CaLaSe2 [#166] by DFT (r2SCAN) -> resistivity from phonons at 300 K (in the basal plane) 37.90 μΩ cm, resistivity from phonons at 300 K (along c) 49.69 μΩ cm, electron-phonon coupling constant λ 0.412, electrons' mean free path at 300 K 5.169 nm
AuBaMg2Si [#107], on the lattice of BaAuIn2Si by DFT (PBEsol) -> resistivity from phonons at 300 K (in the basal plane) 22.08 μΩ cm, resistivity from phonons at 300 K (along c) 12.95 μΩ cm, electron-phonon coupling constant λ 0.270, electrons' mean free path at 300 K 10.57 nm
Au4LiY [#160] by DFT (r2SCAN) -> resistivity from phonons at 300 K (in the basal plane) 69.76 μΩ cm, resistivity from phonons at 300 K (along c) 150.5 μΩ cm, electron-phonon coupling constant λ 0.971, electrons' mean free path at 300 K 2.547 nm
AuMoTi [#129] by DFT (r2SCAN) -> resistivity from phonons at 300 K (in the basal plane) 13.98 μΩ cm, resistivity from phonons at 300 K (along c) 19.09 μΩ cm, electron-phonon coupling constant λ 0.255, electrons' mean free path at 300 K 10.10 nm